First-principles data

| formula | space group | system | theory | remark | result |
|---|---|---|---|---|---|
| Fe2PtPdNi2 | P4/mmm | (101) surface, 10.2 Å film | HSE06 hybrid DFT | - | net magnetization 1.49 μ_B/atom |
| YMn2Al5 | I4/mmm | V_Al^× (13-fold site), 32 atoms per supercell, pure elements as reference | MACE-MPA-0 (machine-learned potential) | - | energy of formation 2.12 eV |
| Rb2TcBr2I4 | C2/m | (001) surface, 18.9 Å slab | r²SCAN+SOC | doubtful: it includes the strain energy of another functional's geometry | γ_surf 0.08 J/m² |
| LaYAgCu | - | (110)-cut slab, thickness ≈ 8 Å, Cd substituted for the outermost Ag | r2SCAN meta-GGA | - | work function Φ 3.29 eV |